Computed values

formula, symmetry, case, functional, C Bader charge q (ground state) [e]
alpha-quartz silicon(IV) oxide, P3_221, "nearest-neighbor C_{O}–C_{O} pair, charge 0, atom: C with 1 C at 1.39 Å and 2 Si at 1.87 to 1.89 Å, part of the defect", r²SCAN, -1.30